Simulation summary

[r2SCAN+rVV10 with HSE06 band edges] Na2O(111) (Fm-3m) on Ta3N5(001) (Cmcm): barrier height for holes going from Na2O to Ta3N5 = -2.15 eV, barrier height for electrons going from Ta3N5 to Na2O = -0.793 eV
[r2SCAN+rVV10 with HSE06 band edges] SrO(100) (Fm-3m) on CuSbS2(001) (Pnma): barrier height for holes going from SrO to CuSbS2 = -0.696 eV, barrier height for electrons going from CuSbS2 to SrO = 2.44 eV
[r2SCAN+rVV10 with HSE06 band edges] LiCl(100) (Fm-3m) on Li3NbO4(100) (I-43m): barrier height for holes going from LiCl to Li3NbO4 = -0.0960 eV, barrier height for electrons going from Li3NbO4 to LiCl = 2.31 eV
[r2SCAN+rVV10 with HSE06 band edges] BiOI(001) (P4/nmm) on Te2SO7(010) (Pmn2_1): barrier height for holes going from BiOI to Te2SO7 = 2.32 eV, barrier height for electrons going from Te2SO7 to BiOI = -0.495 eV
[r2SCAN+rVV10 with HSE06 band edges] Sr3P2O8(0001) (R-3m) on CdTe(111)B (F-43m): barrier height for holes going from Sr3P2O8 to CdTe = -2.25 eV, barrier height for electrons going from CdTe to Sr3P2O8 = 3.99 eV
[r2SCAN+rVV10 with HSE06 band edges] BaSe(100) (Fm-3m) on BaMg2Sb2(10-11) (P-3m1), coincidence cell 2: barrier height for holes going from BaSe to BaMg2Sb2 = -1.56 eV, barrier height for electrons going from BaMg2Sb2 to BaSe = -0.0616 eV
[r2SCAN+rVV10 with HSE06 band edges] MgTi2O5(023) (Cmcm) on AlNbO4(001) (C2/m): barrier height for holes going from MgTi2O5 to AlNbO4 = -0.290 eV, barrier height for electrons going from AlNbO4 to MgTi2O5 = -0.955 eV
[r2SCAN+rVV10 with HSE06 band edges] I-42d ZnGeP2(100) on Cmcm Ta3N5(110): barrier height for holes going from ZnGeP2 to Ta3N5 = 1.57 eV, barrier height for electrons going from Ta3N5 to ZnGeP2 = 1.20 eV
[r2SCAN+rVV10 with HSE06 band edges] Al4C3(0001) (R-3m) on InGaO3(0001) (P6_3/mmc): barrier height for holes going from Al4C3 to InGaO3 = 3.97 eV, barrier height for electrons going from InGaO3 to Al4C3 = 2.82 eV
[r2SCAN+rVV10 with HSE06 band edges] NiF2(100) (P4_2/mnm) on TiO2(101) (I4_1/amd): barrier height for holes going from NiF2 to TiO2 = -0.333 eV, barrier height for electrons going from TiO2 to NiF2 = 2.06 eV
[r2SCAN+rVV10 with HSE06 band edges] NaCl(100) (Fm-3m) on Li3NbO4(100) (I-43m): barrier height for holes going from NaCl to Li3NbO4 = 0.0123 eV, barrier height for electrons going from Li3NbO4 to NaCl = 1.21 eV
[r2SCAN+rVV10 with HSE06 band edges] AlAs(110) (F-43m) on RbLaO2(10-14) (R-3m): barrier height for holes going from AlAs to RbLaO2 = 0.986 eV, barrier height for electrons going from RbLaO2 to AlAs = -1.78 eV
[r2SCAN+rVV10 with HSE06 band edges] Pnma Ca2Si(100) on Imm2 SrSi6N8(100), fit 2: barrier height for holes going from Ca2Si to SrSi6N8 = 2.82 eV, barrier height for electrons going from SrSi6N8 to Ca2Si = -0.940 eV
[r2SCAN+rVV10 with HSE06 band edges] KCl(100) (Fm-3m) on LiI(100) (Fm-3m): barrier height for holes going from KCl to LiI = -2.87 eV, barrier height for electrons going from LiI to KCl = -1.24 eV
[r2SCAN+rVV10 with HSE06 band edges] P3221 SiO2(10-10) on Cmc21 Si2N2O(100), fit 2: barrier height for holes going from SiO2 to Si2N2O = -1.59 eV, barrier height for electrons going from Si2N2O to SiO2 = -0.380 eV
[r2SCAN+rVV10 with HSE06 band edges] SrTe(100) (Fm-3m) on BaMg2Sb2(10-11) (P-3m1): barrier height for holes going from SrTe to BaMg2Sb2 = -0.938 eV, barrier height for electrons going from BaMg2Sb2 to SrTe = 0.0933 eV